Within PET-OMAD-S (machine-learned potential), CdSnPSb in No. 160 is found to have an elastic stiffness coefficient c11 of 48.91 GPa, an elastic stiffness coefficient c12 of 54.77 GPa, an elastic stiffness coefficient c13 of 34.75 GPa, an elastic stiffness coefficient c33 of 78.12 GPa and an elastic stiffness coefficient c44 of 15.34 GPa.

An atomically thin sheet of tungsten(IV) sulfide (+3% biaxial strain in its plane) was studied in GGA-PBE, where its theoretical lowest direct band-gap energy E_dir equals 1.511 eV.

Cs₂Au₂Br₃Cl₃ in No. 42 (-1.2% biaxial strain in the (100) plane) was studied in GGA-PBE (remark: doubtful), where its shortest bond length from Au to its first coordination sphere equals 2.360 Å and its longest Au–neighbour distance in the first coordination sphere equals 2.532 Å.

NbW2Mo2 in Cm (+1.2% biaxial strain in the (001) plane) was studied in r²SCAN, where its volume per atom equals 16.4 Å3/atom.

ScGaB₂N₄ in No. 38 was studied in MACE-MPA-0 (machine-learned potential) (remark: without LO-TO splitting), where its highest phonon wavenumber at q = 0 (without LO–TO splitting) equals 824 cm⁻¹.

Experimentally, unstrained CdS (zincblende, F-43m) has a band gap of 2.4 eV (300 K, direct). Within B3LYP, cubic cadmium monosulfide in No. 216 (-3% uniaxial strain along [001]) is found to have a theoretical lowest direct band-gap energy E_dir of 2.305 eV.

Within LAK, calcium disilicide in No. 225 is found to have a density of states N(E) averaged over approximately EF ± 0.2 eV of 0.480 states/eV per atom and an E − E(R3̄m) of 1071 meV per atom.

Within PET-OMAD-S+D3(BJ) (machine-learned potential), InGaTe₂ in No. 187 (remark: without LO-TO splitting) is found to have a highest phonon wavenumber at q = 0 (without LO–TO splitting) of 280 cm⁻¹.

Within GGA-PBE, Ru₂Cu₃ in No. 166 (-1.5% biaxial strain in the (0001) plane) is found to have a theoretical energy band gap of 0.00 eV.

Within PBEsol0, LaInO₂Se in No. 10 (at 10 GPa) (remark: doubtful: the step to a band edge, which was taken from another method's bands, may not hold here) is found to have a theoretical energy band gap of 0.00 eV.

Within GGA-PBEsol, CoAl2 in P-3m1 is found to have a formation energy from the elements of -0.22 eV atom⁻¹.

Within PBE0@PBE, MgCdS₂ in No. 156 (-3% uniaxial strain along [11-20], other dimensions held) is found to have a theoretical energy band gap of 3.69 eV.

Within MACE-MPA-0 (machine-learned potential), Ti₂W₂C₃N in No. 42 is found to have a formation energy from the elements of -0.37 eV atom⁻¹.

Within LDA, YCo₄Al₈ in No. 139 (remark: doubtful) is found to have a density of states N(E) averaged over approximately EF ± 0.4 eV of 0.669 states/eV per atom.

Within GGA-PBE, GaTiTaO₆ in No. 102 is found to have a frequency of the lowest Γ-point optical mode (negative values denote imaginary frequencies) of -37.19 cm⁻¹, a mean high-frequency relative permittivity of 6.100 and a static refractive index n(0) averaged over directions of 2.470.

Within GGA-PBE, Ga₆AlP₇ in No. 160 (+1% uniaxial strain along [11-20]) is found to have a mean lateral strain ε_lat of -0.221 %.